Calculated properties

trigonal RhLiRb₂Cl₆ in P-3m1, No. 164
functional: DFT-PBE
remark: doubtful: it includes the strain energy of another functional's geometry
formation energy per atom: -1.47 eV per atom

GaSc2N3 in P3m1
functional: DFT-PBE
remark: doubtful: it includes the strain energy of another functional's geometry
formation energy per atom: -1.21 eV per atom

tetragonal ordered SrZr₀.₅Ti₀.₅O₃ in P4/mcc, No. 124
functional: SevenNet-0 (machine-learned potential)
formation energy per atom: -3.20 eV per atom

hexagonal Co₃La₇ in P6₃mc, No. 186
functional: DFT-PBE
formation energy per atom: -0.10 eV per atom